Simulation summary

hexagonal LiSrAs [P63/mmc, no. 194], spin polarization neglected by r2SCAN meta-GGA → ρ_calc 3.95 g/cm^3, E_coh per atom 3.29 eV/atom
Ca2AsI [R-3m], no spin by r2SCAN meta-GGA → ρ_calc 3.77 g/cm^3, E_coh per atom 3.72 eV/atom
monoclinic Cr4Ge2O9 [C2, no. 5] by r2SCAN+U → magnetic moment 0.00 Bohr magnetons per atom
monoclinic KNdRu4P4 [C2/m, no. 12] by GGA-PBEsol (remark: 4f moments left out) → magnetic moment 0.00 Bohr magnetons per atom
LiErS2 [P63mc] by rev-vdW-DF2 (remark: 4f moments left out) → magnetic moment 0.00 Bohr magnetons per atom
orthorhombic BaAu2O4 [Fmmm, no. 69] by r2SCAN meta-GGA → calculated energy band gap 1.66 eV
orthorhombic CoPdGe2 [Pmc21, no. 26] by r2SCAN meta-GGA → magnetic moment 0.00 Bohr magnetons per atom
monoclinic LaMoBO6 [P21, no. 4] by r2SCAN+rVV10 → formation energy per atom -2.76 eV/atom
Th(SO4)(SeO3) [Pmn21] by r2SCAN meta-GGA → formation energy per atom -2.10 eV/atom
jadeite (NaAlSi2O6) by HSE06 hybrid DFT → calculated lowest direct bandgap 7.43 eV
rhombohedral La2Ru3Rh [R-3m, no. 166] by GGA-PBEsol → magnetic moment 0.00 Bohr magnetons per atom
triclinic Cs3NiO2(O2)2 [P-1, no. 2] by r2SCAN+U → ρ_calc 3.46 g/cm^3, E_compound − E_competing phases 40 meV per atom
triclinic PbMo6Se6S2 [P-1, no. 2] by r2SCAN meta-GGA → formation energy per atom -0.65 eV/atom
MgMnS2 [Pnnm] by r2SCAN+rVV10 → largest altermagnetic band splitting 0.44 eV, mean altermagnetic band splitting 0.106 eV, stabilization energy of the best altermagnetic state over the best non-altermagnetic state 33.7 meV per magnetic atom
orthorhombic GdCoC4 [Cmmm, no. 65] by r2SCAN meta-GGA (remark: the magnetic order is undecided) → highest magnetic moment on any atom 6.97 Bohr magnetons, magnetization 1.17 T, absolute spin polarisation at the Fermi level 47 %, energy gain of the FM state over the most stable alternative spin configuration 1 meV per magnetic atom
Lu5Sn3 [P63/mcm] by r2SCAN meta-GGA → atomic volume 26.1 A^3/atom
tetragonal ThMnPN [P4/nmm, no. 129] by r2SCAN+rVV10 → highest magnetic moment on any atom 3.67 Bohr magnetons, magnetization 0.00 T, energy gain of the FM state over the most stable alternative spin configuration -502 meV per magnetic atom
tetragonal Zr4Ag3 [I4/mmm, no. 139] by r2SCAN meta-GGA → shear modulus G 43 GPa, E-modulus 113 GPa
orthorhombic RbMnO2 [Cmcm, no. 63] by r2SCAN+rVV10 → highest magnetic moment on any atom 3.06 Bohr magnetons, magnetization 0.00 T, energy gain of the FM state over the most stable alternative spin configuration -78.5 meV per magnetic atom
tetragonal Ca2MgGe2O7 [P-421m, no. 113] by r2SCANh → calculated energy band gap 5.23 eV
ClOF3 [P21/c] by r2SCAN+rVV10 → magnetic moment 0.00 Bohr magnetons per atom
rhombohedral LiFe3O6 [R3, no. 146] by r2SCAN+U → highest magnetic moment on any atom 3.84 Bohr magnetons, magnetization 0.36 T, energy gain of the FM state over the most stable alternative spin configuration -84 meV per magnetic atom
monoclinic chromium(II) fluoride [P21/c, no. 14] by r2SCAN meta-GGA → ρ_calc 3.82 g/cm^3, E_compound − E_competing phases 58 meV per atom, E_coh per atom 4.45 eV/atom [measured: density 3.79 g/cm³ (298 K), cohesive energy 4.75 eV per atom (heats of formation)]
orthorhombic SbB2O4F [Pmn21, no. 31] by r2SCANh → atomic volume 13.2 A^3/atom
cubic germanium dioxide [I-43m, no. 217] by HSE06 hybrid DFT → calculated lowest direct bandgap 5.87 eV [measured: GeO2 (rutile, P42/mnm): band gap 4.68 eV]
orthorhombic YMnIn [Pnma, no. 62] by r2SCAN meta-GGA → ρ_calc 6.09 g/cm^3, E_compound − E_competing phases 19 meV per atom, E_coh per atom 3.64 eV/atom, DOS at the Fermi level 0.27 per eV per atom
tetragonal NbVO4 [I41md, no. 109] by r2SCAN meta-GGA → formation energy per atom -2.82 eV/atom
cubic Ca2NiPt [Fm-3m, no. 225] by r2SCAN meta-GGA → highest magnetic moment on any atom 0.49 Bohr magnetons, magnetization 0.00 T, absolute spin polarisation at the Fermi level 0.0 %, energy gain of the FM state over the most stable alternative spin configuration 0.0 meV per magnetic atom
trigonal Ga2HfTe4 [P-3m1, no. 164] by r2SCAN meta-GGA → ρ_calc 6.12 g/cm^3, E_compound − E_competing phases 7 meV per atom
cubic Ba2NiNbO6 [Fm-3m, no. 225] by HSE06 hybrid DFT → Heyd–Scuseria–Ernzerhof (HSE06) energy gap Eg 0.00 eV
cubic K2AgCuF6 [Fm-3m, no. 225] by HSE06 hybrid DFT → calculated energy band gap 1.93 eV
Ca(NH2)2 [I41/amd] by r2SCAN+rVV10 → ρ_calc 1.79 g/cm^3, E_compound − E_competing phases -80 meV per atom, E_coh per atom 3.72 eV/atom [measured: density 1.74 g/cm³ (anatase type, pycnometry)]